{"formula": "Bi₃Zn₂Ca₂", "sg": "P1̄", "case": "Pb_{Bi} defect (next to 1 Bi, 6 Ca and 1 Zn), substituted fraction x = 1/12", "xc": "HSE06", "ΔE_sub [eV]": 0.5}
{"formula": "InRh₂Fe", "sg": "Fm3̄m", "case": "Ag_{Rh} defect, substituted fraction x = 1/16", "xc": "PBEsol+DMFT", "largest persistent d-electron local moment in the paramagnet [μ_B]": 3.021, "highest instantaneous on-site magnetic moment of the d electrons [μ_B]": 3.135}
{"formula": "Mg₂Si", "sg": "Fm3̄m", "case": "(311)-oriented surface, thickness t = 22.9 Å", "xc": "LDA", "remark": "doubtful: it includes the strain energy of another functional's geometry", "E_surf [J/m²]": 1.3}
{"formula": "epsilon-Ti₂N", "case": "(001)-oriented surface, thickness t = 6.0 Å", "xc": "BLYP", "mean density of states in a window of roughly ±0.2 eV centred on EF [states/eV per atom]": 1.044}
{"formula": "NpOS", "sg": "P4/nmm", "case": "P substituting for S, 1 in 8", "xc": "PBEsol", "ΔE_sub [eV]": 1.9}
{"formula": "Ta₂Se", "sg": "P4/nmm", "case": "isolated sheet, 3 ML", "xc": "rVV10", "work function φ [eV]": 3.8}
{"formula": "InRuI₆", "sg": "C2", "xc": "BEEF-vdW", "net magnetic moment μ [μ_B/atom]": 0.1}
{"formula": "InScSr", "case": "(100)-oriented film, ca. 7 Å thick, in the ordered crystal's own setting, outermost In sites occupied by Al", "xc": "PBEsol", "work function φ [eV]": 3.2}
{"formula": "WNb₃SeTe₇", "sg": "Cm", "case": "Ta_{Nb} defect (site 2 of 3), substituted fraction x = 1/9", "xc": "HSE06", "remark": "doubtful: it includes the strain energy of another functional's geometry", "ΔE_sub [eV]": 0.3}
{"formula": "Ga₅InMg₆", "sg": "C2/m", "xc": "PET-MAD-S 1.6 (machine-learned potential)", "lowest zone-centre optic mode frequency (negative when imaginary) [cm⁻¹]": 52.95}
{"formula": "NiNbBaAs₂", "sg": "I4̄m2", "xc": "r2SCAN", "lattice parameter a [Å]": 4.029, "c [Å]": 13.70}
{"formula": "B2 FeSi", "case": "Sb_{Si} defect, substituted fraction x = 1/16", "xc": "HSE06", "mean density of states in a window of roughly ±0.4 eV centred on EF [states/eV per atom]": 0.321}
{"formula": "Hf2Zr3Se10", "sg": "C2/m", "xc": "rVV10", "Voigt–Reuss–Hill shear modulus [GPa]": 22.68, "modulus of elasticity (Hill average) [GPa]": 56.20, "ν (Hill average)": 0.239}
{"formula": "MoWTeS₂Se", "case": "isolated sheet", "xc": "TPSS", "remark": "doubtful", "E_vac − E_CBM [eV]": 4.6}
{"formula": "Al₁₀MoW", "sg": "P312", "case": "Zn_{Al} defect (site 1 of 5), substituted fraction x = 1/30", "xc": "HSE06", "mean density of states in a window of roughly ±0.4 eV centred on EF [states/eV per atom]": 0.137}
{"formula": "IrFeO₄", "sg": "I4₁md", "case": "V_{O}× defect (next to 1 Fe and 2 Ir), 24-site supercell", "xc": "mBEEF", "mean density of states in a window of roughly ±0.4 eV centred on EF [states/eV per atom]": 0.395, "net magnetic moment of the simulation cell (spin only) [μ_B]": 0.007, "maximum local spin moment [μ_B]": 1.683}
{"formula": "Cu₆NiGe", "sg": "Amm2", "xc": "r2SCAN", "lattice parameter a [Å]": 4.166, "unit-cell parameter b [Å]": 5.098, "c [Å]": 8.837, "mass per unit volume [g/cc]": 9.072, "mean nearest-neighbour (NN) spacing [Å]": 2.527, "mean interatomic distance between nickel and its 12 nearest neighbouring atoms [Å]": 2.546}
{"formula": "1T-TiS₂", "case": "Ge_{Ti} defect, substituted fraction x = 1/9", "xc": "LDA", "remark": "doubtful: it includes the strain energy of another functional's geometry", "ΔE_sub [eV]": 4.1}
{"formula": "SbTeSe", "sg": "C2/m", "case": "(100)-oriented surface, thickness t = 18.8 Å", "xc": "HSE06", "computed Eg [eV]": 0.0}
{"formula": "Nb6WC2N5", "sg": "P1", "case": "neutral Nb vacancy (site 1 of 6), 28-atom cell, from the pure elements", "xc": "PBEsol", "defect formation enthalpy ΔHf [eV]": 4.2}
{"formula": "TaHf₂S₄Se₂", "sg": "P3̄m1", "case": "Bi_{S} defect (site 2 of 2), substituted fraction x = 1/16", "xc": "rVV10", "mean density of states in a window of roughly ±0.4 eV centred on EF [states/eV per atom]": 0.336}
{"formula": "RbPbSbCl6", "sg": "P312", "case": "neutral H interstitial, 27-atom cell", "xc": "HSE06", "remark": "doubtful", "computed widest gap in the density of states around EF [eV]": 1.923}
{"formula": "Y₄SeS₂", "sg": "R3̄m", "case": "(101̄1)-oriented surface, thickness t = 16.6 Å", "xc": "BEEF-vdW", "mean density of states in a window of roughly ±0.2 eV centred on EF [states/eV per atom]": 0.651}
{"formula": "Sn₂La₂ZnMg", "sg": "Immm", "xc": "HSE06", "volume [Å³ per atom]": 28}